Computed values

Calculations on the (110) facet of TiNbRu₂ (space group No. 123) (8.6 Å thick film) with DFT-PBE (remark: doubtful) yield a DOS near EF (about ±0.2 eV) of 0.766 states/eV per atom.